With r2SCAN+rVV10, we obtain for a full inhibitor layer of aniline (bound by aniline → C6H6N* + H*, opening a bond of the surface) on a-Si3N4 (F: 4.3 nm⁻², NH: 4.3 nm⁻²) (1.16 nm² slab cell, inhibitor loading 3.4 molecules/nm²) (remark: this method missed its lab check on layers' densities and losses; one patch of a glass that a learned potential made; the slab has a lower form; this layer may not form) a mean reaction energy per molecule of -1.26 eV and a reaction energy of putting back the most weakly held molecule of -0.93 eV.
Calculations on a full inhibitor layer of pinacolborane (bound by HBpin → BC6H12O2* + ½ H2) on clean W(110) (1.48 nm² slab cell, inhibitor loading 2.7 molecules/nm²) with optB88-vdW//r2SCAN+rVV10 (remark: r2SCAN+rVV10 missed its lab check on layers' densities and losses; this form may be reached only by further steps) yield a mean reaction energy per molecule of -1.54 eV and a reaction energy of putting back the most weakly held molecule of -1.19 eV.
Calculations on a full inhibitor layer of acetylacetone (enol) (bound by Hacac → C5H7O2* + ½ H2) on clean Ru(0001) (1.57 nm² slab cell, inhibitor loading 2.5 molecules/nm²) with RPBE//r2SCAN+rVV10 (remark: r2SCAN+rVV10 missed its lab check on layers' densities and losses) yield a mean reaction energy per molecule of 0.47 eV and a reaction energy of putting back the most weakly held molecule of 0.75 eV.
Calculations on a full inhibitor layer of bis(dimethylamino)dimethylsilane (bound by SiMe2(NMe2)2 + H* → SiC4H12N* + C2H7N) on non-crystalline SiO2 with 4.1 surface OH groups per square nanometer (1.45 nm² slab cell, inhibitor loading 2.1 molecules/nm²) with ωB97M-V//r2SCAN+rVV10 (remark: r2SCAN+rVV10 missed its lab check on layers' densities and losses; one patch of a glass that a learned potential made; the slab has a lower form) yield a mean reaction energy per molecule of -1.19 eV and a reaction energy of putting back the most weakly held molecule of -1.27 eV.
With r2SCAN+rVV10, we obtain for a full inhibitor layer of butyltrihydroxysilane (bound by Si(nBu)(OH)3 → SiC4H11O3* + ½ H2) on clean Cu(111) (1.48 nm² slab cell, inhibitor loading 5.4 molecules/nm²) (remark: this method missed its lab check on layers' densities and losses) a mean reaction energy per molecule of -1.43 eV and a reaction energy of putting back the most weakly held molecule of -1.96 eV.
Calculations on a full inhibitor layer of acetic acid (bound by AcOH + OH* → C2H3O2* + H2O) on non-crystalline Al2O3 with 7.2 surface OH groups per square nanometer (1.11 nm² slab cell, inhibitor loading 5.4 molecules/nm²) with optB88-vdW//r2SCAN+rVV10 (remark: r2SCAN+rVV10 missed its lab check on layers' densities and losses; one patch of a glass that a learned potential made; the full layer is unfavourable at 200 °C and 100 Pa; the slab has a lower form) yield a mean reaction energy per molecule of -0.39 eV and a reaction energy of putting back the most weakly held molecule of -0.03 eV.
Calculations on a full inhibitor layer of butylamine (bound by BuNH2 + OH* → C4H10N* + H2O) on non-crystalline HfO2 with 6.7 surface OH groups per square nanometer (1.19 nm² slab cell, inhibitor loading 4.2 molecules/nm²) with rev-vdW-DF2//r2SCAN+rVV10 (remark: r2SCAN+rVV10 missed its lab check on layers' densities and losses; one patch of a glass that a learned potential made; the full layer is unfavourable at 200 °C and 100 Pa) yield a mean reaction energy per molecule of 0.39 eV and a reaction energy of putting back the most weakly held molecule of 0.41 eV.
Calculations on a full inhibitor layer of chlorotrimethylsilane (bound by SiMe3Cl → SiC3H9* + Cl*) on bare (100) face of TiN (1.78 nm² slab cell, inhibitor loading 2.2 molecules/nm²) with RPBE//r2SCAN+rVV10 (remark: r2SCAN+rVV10 missed its lab check on layers' densities and losses; its electronic state is in doubt) yield a mean reaction energy per molecule of 1.06 eV and a reaction energy of putting back the most weakly held molecule of 1.86 eV.